DFT results

PET-MAD-S 1.6+D3(BJ) (machine-learned potential) run on Rb2Po3 (space group No. 9), neutral Rb-site vacancy (V_Rb) (site 2 of 2), supercell of 30 atoms, under rubidium-rich conditions finished: formation enthalpy = 2.6 eV